DFT results

compound & space group & system & method & remark & result \\
\hline
Mg1 Ni4 O8 & #166 & sulfur substituting for oxygen (3-fold site), 1 out of 16 & HSE06 hybrid DFT & not the ground state & computed widest gap near the Fermi level 1.700 eV; computed gap between filled and empty levels 1.700 eV; net spin moment of the cell 4 μB; largest spin moment on one atom 1.720 μB \\
Hf1 Sb1 Ti2 & - & (001) slab, ~8 Å thick, indexed on the ordered crystal's axes & r2SCAN meta-GGA & - & work function 4.02 eV \\